Calculations on monoclinic Ga2AlAsTe2S (space group Cm) with DFT (r2SCAN) yield a bulk modulus K of 39 GPa.

With DFT (r2SCAN), we obtain for Y3NbO7 (space group C2221) a bulk modulus K of 147 GPa.

Calculations on MnCo3 (space group P-6m2) with PET-OMat-S (machine-learned potential) yield a bulk modulus K of 69 GPa.

With MACE-MPA-0 (machine-learned potential), we obtain for orthorhombic LiMgLa2Rh2Si4 (space group C222) a bulk modulus K of 95 GPa.

Calculations on tetragonal PtAg8 (space group I4/mmm) with DFT-PBEsol yield a bulk modulus K of 133 GPa.

With DFT (LDA), we obtain for Ba4TeSeH4 (space group Cmmm) a bulk modulus K of 42 GPa.

With DFT (r2SCAN), we obtain for FeRuPd6Ni4 (space group C2/m) a bulk modulus K of 195 GPa.

Calculations on orthorhombic ScZr2Bi (space group Cmcm) with DFT-PBEsol yield a bulk modulus K of 82 GPa.

Calculations on cubic Ti3SnC (space group Pm-3m) with DFT-PBEsol yield a bulk modulus K of 162 GPa.

With DFT-PBEsol, we obtain for monoclinic Be2Si2As3P (space group Pm) a bulk modulus K of 82 GPa.

Calculations on tetragonal Mg2Cd3Se2Te3 (space group I-4m2) with PET-OMat-S+D3(BJ) (machine-learned potential) yield a bulk modulus K of 42 GPa.

Calculations on monoclinic Al2TeSSe (space group Cc) with DFT-PBEsol yield a bulk modulus K of 24 GPa.